DFT results

[LDA] Zn₂AuY₃ [P4/mmm], neutral gold vacancy defect (v_Au), 24-site supercell: near-Fermi-level density of states (DOS, window half-width ≈ 0.4 eV) = 0.886 states/eV per atom
[HSE] Al₂Au₄ScCa [R3̄m], tin dopant on an aluminum site (Sn_Al), site fraction 1/8: near-Fermi-level density of states (DOS, window half-width ≈ 0.4 eV) = 0.322 states/eV per atom
[HISS] MoTa₂N₃ [Pmc2₁], neutral nitrogen vacancy defect (v_N) (next to 4 Mo and 1 Ta), 24-site supercell: near-Fermi-level density of states (DOS, window half-width ≈ 0.4 eV) = 0.181 states/eV per atom
[GGA-PBEsol] Ti₃SiN₂ [P6₃/mmc], germanium dopant on a silicon site (Ge_Si), site fraction 1/8: near-Fermi-level density of states (DOS, window half-width ≈ 0.4 eV) = 0.394 states/eV per atom